DFT (r2SCAN) predicts that neutral V_{Sr} in Sr2ScNbO6 (C2/m, no. 12) (periodic cell with 30 atoms) has a M_tot per cell of 2 μB and a largest atomic spin magnetic moment of 0.371 μB. DFT-PBEsol gives neutral Pt_{Fe} in Fe3PtNi4 (R-3m, no. 166) (periodic cell with 32 atoms) (remark: doubtful) a M_tot per cell of 40.66 μB. DFT-PBEsol gives neutral V_{As} (site 3 of 7) in InGa4Al2As7 (R3m, no. 160) (periodic cell with 42 atoms) (remark: doubtful) a M_tot per cell of 0.375 μB and a largest atomic spin magnetic moment of 0.036 μB. DFT (r2SCAN) gives a neutral Ga vacancy (site 1 of 2) in MnGa2O4 (I-4) (35-atom cell) a M_tot per cell of 22 μB and a largest atomic spin magnetic moment of 4.234 μB.